solid Co(hmds)(tmeda)(C4H14NSi2) (C4H14NSi2 has SMILES C[SiH](C)[N-][SiH](C)C), molecular crystal, space group P21, 2 formula units per primitive cell by PBE0-D4//rev-vdW-DF2 (remark: the same calculation in rev-vdW-DF2 missed its lab check on differences between like compounds) → static sublimation energy (no vibrations) 122.5 kJ/mol, sublimation enthalpy at 298 K (estimated as the static energy minus 2RT) 117.5 kJ/mol, D4 dispersion part of the static sublimation energy 132.6 kJ/mol